compound & space group & system & functional & remark & average carrier speed at the Fermi level [×10⁵ m/s] \\
\hline
θ-TaN & - & r2SCAN-optimized geometry & DFT-HSE06 & its Fermi surface is small, so slight doping could change this greatly & 5.10 \\
Ru2B3 & No. 194 & r2SCAN-optimized geometry & DFT-PBEsol & - & 6.87 \\
hexagonal NbB2 & - & r2SCAN-optimized geometry & LAK & - & 9.29 \\
C15 ScAl2 & No. 227 & r2SCAN-optimized geometry & DFT-HSE06 & - & 6.00 \\
CsAuCl3 & Pm-3m & r2SCAN structure & LAK & without dispersion, so weakly bound layers or chains may lie too far apart & 8.63 \\
NiSc2 & No. 227 & r2SCAN-optimized geometry & DFT-PBEsol & - & 0.945 \\
Ni12CaB6 & No. 166 & r2SCAN-optimized geometry & DFT-PBEsol & - & 3.02 \\
PdCa3 & No. 62 & crystal structure from r2SCAN, cell edges c, a, b in order of increasing length & DFT-HSE06 & - & 5.11 \\
Rh3Li2B2 & No. 55 & crystal structure from r2SCAN, cell edges c, a, b in order of increasing length & DFT-HSE06 & - & 8.20 \\
MnP-type RhAs & - & r2SCAN-relaxed structure, b < a < c & LAK & - & 4.44 \\
CsGa7 & R-3m & r2SCAN structure & DFT-r2SCAN & - & 6.39 \\
ScCoB4 & Pbam & r2SCAN structure, axes c < a < b & LAK & - & 3.22 \\